When an isolated [110] nanowire with a diameter of 0.93 nm, made of titanium aluminide [P4/mmm] (indexed to the four-atom unit cell, 12 atoms per translational repeat, i.e. Al<sub>6</sub>Ti<sub>6</sub>) is calculated with PBEsol on rescaled r2SCAN geometries (remark: a lower magnetic state may have been missed), the highest atom-resolved magnetic moment is 0.79 Bohr magnetons, the minimum atomic magnetic moment m<sub>min</sub> (negative when opposite to the largest moment) is -0.79 Bohr magnetons and the net magnetic moment per 12-atom cell (sum of atomic moments) is 0.00 Bohr magnetons.

When a suspended (111)-oriented film, 1.8 nm in thickness, of nickel [Fm-3m] (9-layer slab) is calculated with GGA-PBEsol, the highest atom-resolved magnetic moment is 0.66 Bohr magnetons, the minimum atomic magnetic moment m<sub>min</sub> (negative when opposite to the largest moment) is 0.61 Bohr magnetons and the net magnetic moment per 9-atom cell (sum of atomic moments) is 5.75 Bohr magnetons.

When an isolated [100] nanowire with a diameter of 0.47 nm, made of intermetallic Al<sub>3</sub>Hf [I4/mmm] (D0_22, 4-atom repeat unit (Al<sub>3</sub>Hf)) is calculated with r²SCAN (remark: magnetic here, unlike the bulk, perhaps spuriously; functionals differ widely on its moments; another spin state competes), the highest atom-resolved magnetic moment is 0.15 Bohr magnetons, the minimum atomic magnetic moment m<sub>min</sub> (negative when opposite to the largest moment) is 0.01 Bohr magnetons and the net magnetic moment per 4-atom cell (sum of atomic moments) is 0.31 Bohr magnetons.

We ran r²SCAN on a suspended (112)-oriented film, 1.13 nm in thickness, of niobium arsenide [I4<sub>1</sub>md] (10 atomic planes, different top and bottom terminations (top: Nb), ordered array of 3.2 H adatoms per nm² on the upper surface) (remark: magnetic here, unlike the bulk, perhaps spuriously; functionals differ widely on its moments) and found that its highest atom-resolved magnetic moment is 0.74 Bohr magnetons, its minimum atomic magnetic moment m<sub>min</sub> (negative when opposite to the largest moment) is -0.03 Bohr magnetons and its net magnetic moment per 21-atom cell (sum of atomic moments) is 2.38 Bohr magnetons.

We ran PBEsol on rescaled r2SCAN geometries on an isolated [0001] nanowire with a diameter of 1.07 nm, made of titanium [P6<sub>3</sub>/mmc] (24 atoms per period) (remark: functionals differ widely on its moments) and found that its highest atom-resolved magnetic moment is 0.00 Bohr magnetons.

When (111) cleavage through a layer of substitutional Sc on Rh sites in metallic rhodium [Fm-3m] (Sc areal density 4.0 nm⁻², i.e. 1 per 4 in-plane primitive cells, uncharged cell, interlayer spacing 2.19 Å at the cut) is calculated with r²SCAN (remark: r2SCAN probably overstates the clean faces' magnetism), the largest magnetic moment on any atom after complete rigid separation is 0.42 Bohr magnetons.

When cleavage fracture on (001) planes in iron platinum [P4/mmm] (L1_0 phase, Fe/Pt terminations, interlayer spacing of 1.86 Å at the cleavage plane) is calculated with GGA-PBEsol, the max. atomic magnetic moment (rigid opening displacement δ = 0.15 Å) is 2.90 Bohr magnetons, the max. atomic magnetic moment (rigid opening displacement δ = 0.3 Å) is 2.94 Bohr magnetons, the max. atomic magnetic moment (rigid opening displacement δ = 0.45 Å) is 2.96 Bohr magnetons, the max. atomic magnetic moment (rigid opening displacement δ = 0.6 Å) is 2.98 Bohr magnetons, the max. atomic magnetic moment (rigid opening displacement δ = 0.8 Å) is 3.00 Bohr magnetons and the max. atomic magnetic moment (rigid opening displacement δ = 1.05 Å) is 3.01 Bohr magnetons.

When (100) cleavage through a layer of substitutional As on Fe sites in iron [Im-3m] (As areal density 3.22 nm⁻², i.e. 1 per 4 in-plane primitive cells, uncharged cell, interlayer spacing 1.39 Å at the cut) is calculated with GGA-PBEsol, the max. atomic magnetic moment (rigid opening displacement δ = 2.2 Å) is 2.88 Bohr magnetons and the largest magnetic moment on any atom after complete rigid separation is 2.88 Bohr magnetons.

We ran r²SCAN on an isolated [111] nanowire with a diameter of 0.61 nm, made of tantalum monocarbide [Fm-3m] (20 atoms per unit cell, composition Ta<sub>10</sub>C<sub>10</sub>) (remark: magnetic here, unlike the bulk, perhaps spuriously) and found that its highest atom-resolved magnetic moment is 0.31 Bohr magnetons, its minimum atomic magnetic moment m<sub>min</sub> (negative when opposite to the largest moment) is -0.01 Bohr magnetons and its net magnetic moment per 20-atom cell (sum of atomic moments) is 1.82 Bohr magnetons.

When a suspended (100)-oriented film, 0.23 nm in thickness, of hafnium mononitride [Fm-3m] (1-atom-thick layer) is calculated with PBEsol on rescaled r2SCAN geometries (remark: functionals differ widely on its moments), the highest atom-resolved magnetic moment is 0.00 Bohr magnetons.

We ran r²SCAN on an isolated [10-10] nanowire with a diameter of 1.05 nm, made of rhenium [P6<sub>3</sub>/mmc] (28 atoms per period) (remark: magnetic here, unlike the bulk, perhaps spuriously; functionals differ widely on its moments) and found that its highest atom-resolved magnetic moment is 0.33 Bohr magnetons, its minimum atomic magnetic moment m<sub>min</sub> (negative when opposite to the largest moment) is 0.00 Bohr magnetons and its net magnetic moment per 28-atom cell (sum of atomic moments) is 2.44 Bohr magnetons.

When a free-standing 0.62 nm diameter [10-10] nanowire of Ta2N [P-3m1] (12 atoms per repeat, as Ta8N4) is calculated with r²SCAN (remark: magnetic here, unlike the bulk, perhaps spuriously; another spin state competes), the highest atom-resolved magnetic moment is 0.15 Bohr magnetons, the minimum atomic magnetic moment m<sub>min</sub> (negative when opposite to the largest moment) is 0.00 Bohr magnetons and the net magnetic moment per 12-atom cell (sum of atomic moments) is 1.22 Bohr magnetons.